Simulation summary

## NbCs2Br2Cl4 in I4/mmm
HSE06 hybrid DFT results
magnitude of the largest Nb magnetic moment within atomic spheres: 0.64 μ_B

## In6MgCa in P4/mmm
r2SCAN meta-GGA results
calculated band gap: 0.00 eV

## LaYAgGa in F-43m
r2SCAN meta-GGA results
first-neighbor distance r(La–Ag): 3.22 angstrom
first-neighbor distance r(La–Ga): 3.22 angstrom
first-neighbor distance r(Y–Ag): 3.22 angstrom

## MgLiKS2 in C2/m
r2SCAN meta-GGA results
first-neighbor distance r(Li–S): 2.41 angstrom
first-neighbor distance r(Mg–S): 2.43 angstrom
first-neighbor distance r(K–S): 3.13 angstrom

## Zr4TiZn3 in P4/mmm
r2SCAN meta-GGA results
avg. Bader vol. (Zr): 18.5 Å³
avg. Bader vol. (Ti): 16.9 Å³
avg. Bader vol. (Zn): 20.4 Å³

## C6H21Cl3N2 in P2_1
r2SCAN+rVV10 results
conduction-band density-of-states effective mass: 0.88 mₑ
300 K effective density of conduction-band states NC: 2.1e+19 cm⁻³
energy separation to the next conduction band: 0.26 eV
effective mass of holes: 13 mₑ
valence-band density-of-states effective mass: 9.9 mₑ
valence-band effective DOS at 300 K: 7.9e+20 cm⁻³

## Ga4Rh5Mn in P4/mmm
r2SCAN meta-GGA results
remark: metallic, and in good metals electrons carry most of the heat
B/G: 2.26
P-wave velocity VP: 5.59 km/s
shear-wave speed cs: 2.95 km/s
mean sound speed: 3.30 km/s
T_Debye: 411 K
minimal lattice thermal conductivity (k_min): 1.1 W/m-K

## TaRh6Be5 in Immm
r2SCAN meta-GGA results
resistivity–mean free path product along the worst axis: 22.3 ×10⁻¹⁶ Ω m²

## MoV2Ti in Immm
r2SCAN meta-GGA results
remark: metallic, and in good metals electrons carry most of the heat
B/G: 2.61
P-wave velocity VP: 5.99 km/s
shear-wave speed cs: 3.01 km/s
mean sound speed: 3.38 km/s
T_Debye: 410 K
minimal lattice thermal conductivity (k_min): 1.1 W/m-K

## Al8Cu4YSi in I4/mmm
r2SCAN meta-GGA results
first-neighbor distance r(Cu–Si): 2.25 angstrom
first-neighbor distance r(Cu–Al): 2.45 angstrom
first-neighbor distance r(Y–Si): 3.07 angstrom

## Co3Cs2S4 in Ibam
r2SCAN meta-GGA results
5p-projected electron count per Cs site in the occupied bands: 6.0
cesium 5p band centre (filled states only, valence band top at zero): -9.01 eV
3d-projected electron count per Co site in the occupied bands: 7.5
cobalt 3d band centre (filled states only, valence band top at zero): -2.49 eV
3p-projected electron count per S site in the occupied bands: 5.0
sulfur 3p band centre (filled states only, valence band top at zero): -3.24 eV

## GaZnCsF6 in Imma
r2SCAN meta-GGA results
ΔE_hull: 0.0 meV atom⁻¹
cohesive energy (E_coh): 4.05 eV atom⁻¹
crystallographic density Dx: 4.62 g/cm³

## PtCo3Sc2 in P6_3/mmc
r2SCAN meta-GGA results
free-carrier plasma frequency: 3.14 eV
rms electron group velocity at EF: 3.36 ×10⁵ m/s
resistivity–mean free path product (ρλ): 18.4 ×10⁻¹⁶ Ω m²
minimum unscreened plasma frequency: 3.06 eV
ωp,max: 3.28 eV
ρλ product along the best axis: 15.2 ×10⁻¹⁶ Ω m²

## ScHfGaGe3 in Amm2
r2SCAN meta-GGA results
avg. Bader vol. (Sc): 11.1 Å³
avg. Bader vol. (Hf): 14.7 Å³
avg. Bader vol. (Ga): 17.9 Å³
avg. Bader vol. (Ge): 21.3 Å³

## NiCu4Ge2S7 in C2
r2SCAN meta-GGA results
avg. Bader vol. (Cu): 13.4 Å³
avg. Bader vol. (Ni): 12.9 Å³
avg. Bader vol. (Ge): 13.5 Å³
avg. Bader vol. (S): 22.7 Å³

## PtAg5Cl12 in P-1
r2SCAN+rVV10 results
magnetic moment: 0.17 μ_B/atom